Computed values

* GeS2 (I212121), (011) surface: r2SCAN+rVV10 (remark: may be polar) surface energy per unit area 0.28 J/m^2
* (11-20) trigonal Ni2Ga2Al surface (P-3m1, no. 164), no spin: PBEsol surface energy per unit area 1.62 J/m^2
* (10-11) rhombohedral Bi6VO12 surface (R-3, no. 148): r²SCAN surface energy per unit area 0.13 J/m^2
* orthorhombic zinc silicon phosphide (ZnSiP2) (Pna2_1, no. 33), (0 1 0) face, another cut: r²SCAN surface energy per unit area 0.88 J/m^2
* (1 0 1) monoclinic SrNdAlGeO6 surface (C2/c, no. 15): r²SCAN surface energy per unit area 1.47 J/m^2
* (2 1 0) cubic ScCoRhGa surface (F-43m, no. 216): r²SCAN surface energy per unit area 1.94 J/m^2
* (1 3 0) monoclinic Os4ZnAl6Si surface (P2, no. 3): r²SCAN (remark: may be polar) surface energy per unit area 2.16 J/m^2
* (0 0 1) monoclinic CsSc13Hf2Se12S12 surface (P2/m, no. 10): r2SCAN+rVV10 surface energy per unit area 0.11 J/m^2
* Cs4NaSnWO3F9 (R3m), (11-20) surface: r²SCAN surface energy per unit area 0.34 J/m^2
* (1 1 2) tetragonal NiPt6Al surface (P4/mmm, no. 123): r²SCAN surface energy per unit area 1.71 J/m^2
* Pd2AlO6 (Pbcn), (100) surface: r²SCAN surface energy per unit area 1.43 J/m^2
* (2 1 1) tetragonal FeNiAl2 surface (P4/mmm, no. 123): r²SCAN surface energy per unit area 2.32 J/m^2
* (0 0 1) tetragonal CoPd surface (P4/nmm, no. 129): r²SCAN surface energy per unit area 1.63 J/m^2
* CaCu2O4 (I41/a), (211) surface: r2SCAN+U+rVV10 (remark: may be polar) surface energy per unit area 1.61 J/m^2
* (1 0 1) monoclinic Yb2TaN3 surface (C2/c, no. 15): r²SCAN surface energy per unit area 1.15 J/m^2
* (0 0 1) monoclinic Cd2Zn4(NH2)3F9 surface (P2_1, no. 4): r²SCAN surface energy per unit area 0.35 J/m^2
* (1 0 2) orthorhombic PtRuP8F24 surface (Amm2, no. 38): r2SCAN+rVV10 (remark: perhaps lowered by a distortion) surface energy per unit area 0.11 J/m^2
* tetragonal cadmium germanium nitride (CdGeN2) (I-42d, no. 122), (1 1 0) face: r²SCAN surface energy per unit area 1.66 J/m^2
* HgZn4BeTe6 (Cm), (130) surface: r2SCAN+rVV10 surface energy per unit area 0.37 J/m^2
* (0 0 1) monoclinic MoZn4In8Sn3P15O surface (Pm, no. 6): r²SCAN surface energy per unit area 1.06 J/m^2
* (1 0 1) monoclinic NbTe2I2 surface (C2/m, no. 12): r2SCAN+rVV10 (remark: perhaps lowered by a distortion) surface energy per unit area 0.21 J/m^2
* Hf2C (P-3m1), (01-11) surface: r²SCAN surface energy per unit area 2.03 J/m^2
* Cs3MgI5 (I4/mcm), (111) surface: r2SCAN+rVV10 surface energy per unit area 0.23 J/m^2
* (0 0 1) triclinic Pt3Rh6Se16 surface (P-1, no. 2), another cut: r2SCAN+rVV10 surface energy per unit area 0.49 J/m^2